hexagonal HgZn₂O₃ (mercury zinc oxide) [P6̄2m] by r2SCAN+rVV10 => density 7.38 g/cm³, energy above competing phases 262 meV/atom, cohesive energy 3.11 eV/atom, states at Fermi level 0.01 per eV per atom
monoclinic AuO (gold oxide) [P2₁/c] by the learned potential PET-MAD, at its own relaxed structure and not DFT's => volume in a learned potential, at its own relaxed structure 14.79 Å³ per atom, formation energy in a learned potential, at its own relaxed structures -0.095 eV per atom, energy above rivals in a learned potential, at its own relaxed structures 28 meV per atom
Sr2Ca3O5 [Immm] by DFT (r2SCAN) => volume 15.1 Å³/atom
hexagonal CuScS₂ (copper scandium sulfide) [P6₃/mmc] by DFT (r2SCAN) => formation energy -1.40 eV/atom
trigonal Ca₁₁Fe₂O₁₄ (calcium iron oxide) [P3̄m1] by r2SCAN+U => shear modulus 74 GPa, Young's modulus 185 GPa
tetragonal CoPd₃S₄ (cobalt palladium sulfide) [P4₂/m], (100) surface by DFT-PBEsol => surface energy 0.64 J/m2
monoclinic YNiO(BO₃) [P2₁/c] by r2SCAN+U => formation energy -2.74 eV/atom
rhombohedral Co₃Ni₃Cu intermetallic [R3̄m] by DFT (r2SCAN) => density 9.15 g/cm³, energy above competing phases 72 meV/atom, cohesive energy 4.52 eV/atom, states at Fermi level 0.90 per eV per atom